Computed values

r2SCAN predicts that the V-Ru-Ni-Au compound VRuNiAu [Pmmm, no. 47] (remark: doubtful) has a formation energy of -0.06 eV/atom.

r2SCAN+SOC predicts that BSi2As [I-42d, no. 122] (+0.5% (100) biaxial strain) has an energy relative to the unstrained cell of 0.593 meV/atom and a mean in-plane stress, positive in tension of 1.163 GPa.